Calculated properties

BaCuBSe$_3$ (space group C2/m) | rev-vdW-DF2 | electron effective mass m*: 0.34 m_0
Th$_2$NAsO (space group P2/m) | HSE06 | electron effective mass m*: 0.59 m_0
Mo$_3$WOs$_2$Te$_8$ (space group P1) | r2SCAN | electron effective mass m*: 0.75 m_0
ScTeI (space group Pmmn) | HSE06+D3 (remark: doubtful) | electron effective mass m*: 0.57 m_0
Na$_2$NiSe$_2$ (space group Cmc2$_1$) | PBEsol | electron effective mass m*: 0.60 m_0
BeZnTe$_2$ (space group P3m1) | r²SCAN+rVV10 | electron effective mass m*: 0.35 m_0
PdPtSn$_2$S$_8$ (space group P$\bar{1}$) | GLLB-SC | electron effective mass m*: 0.62 m_0
germanium(II) iodide (GeI$_2$) (space group P6$_3$mc), nanosheet, 1L | HSEsol | electron effective mass m*: 0.22 m_0
AlIn$_2$GaPAs$_3$ (space group Cm) | r2SCAN | electron effective mass m*: 0.08 m_0
zinc blende magnesium telluride | r2SCAN | electron effective mass m*: 0.19 m_0
ZrOTe (space group P4/nmm), sheet, 1 layer | r²SCAN+D3(BJ) | electron effective mass m*: 1.27 m_0
AlB$_2$P$_2$As (space group C2) | HSE06 | electron effective mass m*: 0.30 m_0
LiCaAs (space group P4/nmm) | HSE06 | electron effective mass m*: 0.25 m_0
Pb3ZnSTe3 (space group Amm2) | PBEsol | electron effective mass m*: 0.18 m_0
W$_3$Mo$_2$S$_7$Se$_3$ (space group Cm) | r²SCAN+D3(BJ) | electron effective mass m*: 0.63 m_0
SrAgBiSe$_3$ (space group P2$_1$/m) | rev-vdW-DF2 | electron effective mass m*: 0.24 m_0
Cs3RbLi2Sb2 (space group Pm) | PBEsol | electron effective mass m*: 0.18 m_0
sodium tin tribromide (space group Cmc2_1) | LDA | electron effective mass m*: 0.56 m_0
MgZnSiGeO$_6$ (space group Cm) | PBEsol | electron effective mass m*: 0.29 m_0
MgAlGaTe4 (space group C2) | PBEsol | electron effective mass m*: 0.45 m_0
MgCdTe$_2$ (space group Cm) | LDA | electron effective mass m*: 0.11 m_0
HgAlSCl (space group P3m1) | r2SCAN (remark: doubtful: it relaxed to a cell whose proportions differ from the given one's by over 8%) | electron effective mass m*: 0.37 m_0
SrCaAuP (space group Cm) | PBEsol (remark: doubtful) | electron effective mass m*: 0.45 m_0
Ga3TeSeS (space group Cm) | HISS+SOC (remark: doubtful) | electron effective mass m*: 0.36 m_0
AsS2 (space group C2), sheet, 3 layers | rVV10 | electron effective mass m*: 0.61 m_0
Mo$_3$S$_2$Se$_4$ (space group Cm) | HSE06+D3(BJ) (remark: doubtful) | electron effective mass m*: 0.59 m_0
Li$_4$IrO$_4$ (space group I4/m) | TASK (remark: not the ground state; doubtful) | electron effective mass m*: 6.59 m_0
CsRbMgMnF$_6$ (space group Pmmm) | mBEEF (remark: doubtful) | electron effective mass m*: 4.14 m_0
PtBrCl$_2$ (space group C2/c) | r2SCAN | electron effective mass m*: 0.67 m_0
SrAg2Te2 (space group I4/mmm) | LDA | electron effective mass m*: 0.19 m_0
CsRb$_3$Ge$_2$Cl$_6$Br$_2$ (space group Amm2) | LDA (remark: doubtful) | electron effective mass m*: 0.26 m_0
Re1 S8 V1 W2 (space group Imm2) | r²SCAN+D3(BJ) | electron effective mass m*: 0.73 m_0